Q: What does PBEsol give for 6-atom Rh cluster on CH₃-covered Si(111) with full coverage of one CH₃ on each top-layer Si atom (lowest form found, unreacted with the surface) (remark: the same calculation in r2SCAN+rVV10 missed its lab check; may include a change of the surface itself; an atom lies within the surface; the lowest form lies wholly beneath the top layer; a cluster reacted with the surface in this method; the flat form isn't level)?
A: The binding energy per atom relative to isolated adatoms (positive = bound) is 0.90 eV and the adatom detachment energy (one atom, final state an isolated adatom) is 1.11 eV.

Task: estimate the r2SCAN+rVV10 result for Ni_6 supported on β-Si₃N₄ (10-10) with 4.5 NH₂ per nm² and 4.5 NH per nm² (lowest form found, unreacted with the surface) (remark: this method missed its lab check; may include a change of the surface itself; an atom lies within the surface).
Answer: binding energy per atom relative to isolated adatoms (positive = bound) 1.43 eV

Q: What does r2SCAN+rVV10 give for a 3-atom W cluster on bare NiAl(110) (lowest form found, unreacted with the surface) (remark: this method missed its lab check)?
A: The binding energy per atom relative to isolated adatoms (positive = bound) is 1.46 eV, the adatom detachment energy (one atom, final state an isolated adatom) is 2.77 eV, the per-atom energy with the bulk metal as zero is 2.68 eV and the binding energy per atom relative to free atoms (positive = bound) is 5.67 eV.